Simulation summary

Task: estimate the r²SCAN-D4//PBE0-D3(BJ) result for the gas-phase reaction SiH3(NsBu2) → SiH(NsBu2) + H2.
Answer: heat of reaction at 298 K (ΔH, negative if exothermic) 155.0 kJ mol⁻¹

Task: estimate the binary-encounter-Bethe (BEB) theory on Hartree-Fock orbitals with an ωB97M-V threshold result for gaseous GaFBr (name: bromofluorogallium) (remark: not checked against measurements).
Answer: total electron ionization cross section at 10 eV 0.0371 Å², total electron ionization cross section at 12 eV 0.247 Å², total electron ionization cross section at 15 eV 1.23 Å², total electron ionization cross section at 20 eV 2.93 Å², total electron ionization cross section at 30 eV 5.16 Å² and total electron ionization cross section at 50 eV 6.99 Å²

Q: What does a collision-limit estimate on r²SCAN-D4//PBE0-D3(BJ) give for the gas-phase reaction TeCl(SH) → TeCl + SH (remark: not checked against measurements; spin-orbit coupling is treated only roughly)?
A: The log₁₀ of the upper-bound high-pressure-limit rate coefficient in s⁻¹ at 200 °C is -7.9, the log₁₀ of the upper-bound high-pressure-limit rate coefficient in s⁻¹ at 300 °C is -3.6 and the log₁₀ of the upper-bound high-pressure-limit rate coefficient in s⁻¹ at 400 °C is -0.7.

Q: What does ωB97M-V//ωB97X-D3(BJ) give for the gas-phase dissociation SnH3Et⁺ (in loosely held pieces) → SnH2Et + H⁺ (remark: not checked against measurements)?
A: The ΔE$_{diss}$(0 K) is 8.13 eV.

Q: What does r²SCAN+rVV10 give for Ce:HfO$_2$ in the monoclinic P21/c structure at 12.5% cation substitution, the dopants filling consecutive adjacent cation planes normal to the polar phase's c axis (Hf$_{28}$Ce$_4$O$_{64}$ cell at its equilibrium lattice parameters)?
A: The mean Z* of Ce is 5.45 e, the mean Z* of Hf is 5.21 e and the mean Z* of O is -2.62 e.

Q: What does PBEsol + Landauer transport give for the boundary in a bicrystal of MnP-type NiSi twinned on (311) (remark: the same calculation in r2SCAN missed its lab check on pure metals' clean boundaries)?
A: The ASR (area-specific resistance) is 1.86 fΩ m², the 1 − T̄ (T̄ = mean electron transmission probability) is 54.3 % and the area-normalized Landauer conductance is 0.2916 ×10¹⁵ S/m².

Q: What does r2SCAN give for the shifted antiphase boundary on (110) in AlN (F-43m) (after sliding sideways from the ideal structure, repeated every 30 Å) (remark: not checked against measurements; a shift away from the gap comes only from the repetition)?
A: The theoretical narrowing of the energy gap E$_g$ is 0.127 eV, the valence band maximum relative to that of the perfect crystal is 0.199 eV and the conduction band minimum relative to that of the pristine bulk is 0.072 eV.

Task: estimate the rev-vdW-DF2 result for COS(ads) on clean Rh(111) (coverage 1.01 per nm², reacted: split into CO (on Rh) and S (on Rh), 1 S-C bond opened) (remark: the same calculation in r2SCAN+rVV10 missed its lab check; other products may be lower).
Answer: energy change on reactive adsorption of the gas-phase molecule (negative if exothermic) -3.88 eV

Task: estimate the ωB97X-D3(BJ) result for gaseous SbO2Br⁺ (doublet, cation of: bromodioxoantimony).
Answer: q$_{Hirshfeld}$(Sb) 1.02 e, least positive Hirshfeld charge at a single O center -0.24 e, most positive oxygen Hirshfeld atomic charge -0.03 e, q$_{Hirshfeld}$(Br) 0.25 e, spin population (Hirshfeld) of the antimony atom 0.03 and minimum Hirshfeld spin population on any O atom -0.01

Task: estimate the RPBE on rescaled r²SCAN geometries result for a freestanding 0.73 nm thick membrane with (111) surface orientation, made of Mo (Im-3m, #229) (8 atomic planes, ordered array of 5.8 F adatoms per nm² on the upper surface, at 300 K, current flow in the [10-1] direction) (remark: not checked against measurements).
Answer: width-normalized ballistic conductance 5.70 G₀/nm, ballistic Landauer conductance per cross-sectional area G/A 0.602 ×10¹⁵ S/m², conductance per unit cross section relative to bulk in the ballistic limit 0.516, (σ/τ)/(σ/τ)_bulk at equal constant τ 0.148 and G$_{bal}$/G$_{bal}$,clean along the same crystal direction 0.799

Q: What does transition-state theory on optB88-vdW//r²SCAN+rVV10 give for the reaction HfCl4 → HfCl3* + Cl* at a full inhibitor layer of butylamine (bound by BuNH2 + OH* → C4H10N* + H2O; 4.2 per nm²), less one molecule per cell, on a-HfO$_2$ slab with 6.7 surface OH per nm² (10 Pa gas pressure, 1.19 nm² cell) (remark: not checked against measurements; an unconfirmed saddle; one patch of a glass that a learned potential made; the product can fall back, so it assumes a further step that takes 1 s; with estimated vibrations)?
A: The log10 of the site-normalised net rate (s⁻¹) at 150 °C, parallel reactions not considered is -3.8, the log10 of the site-normalised net rate (s⁻¹) at 250 °C, parallel reactions not considered is -3.1 and the log10 of the site-normalised net rate (s⁻¹) at 350 °C, parallel reactions not considered is -2.6.

Task: estimate the optB88-vdW//rev-vdW-DF2 result for *CH$_3$C(C)C(C)CH → *CH$_2$C(C)C(C)CH + *H over Ru(10-11) (remark: not checked against measurements).
Answer: reaction energy for separately adsorbed reactants and products -0.15 eV